DFT results

restructured amorphous InGaZnO4 surface bearing OH groups following uptake of 6.9 HCl per nm², removal of one surface atom as H2O(g), surface area of 1.16 nm² per cell / HSE06//r2SCAN+rVV10 (remark: not checked against measurements; a rebuilt layer, which a real surface needn't reach; an upper bound; one patch of a glass that a learned potential made) / ΔE_rem (minimum over sites found, any ligands supplied by the surface) 0.66 eV
gas-phase dissociative ionization e⁻ + BMe3(AsH3) → BMe3⁺ + AsH3 + 2 e⁻ / PBE0-D3(BJ)//ωB97X-D3(BJ) (remark: not checked against measurements) / 0 K thermochemical threshold energy 9.67 eV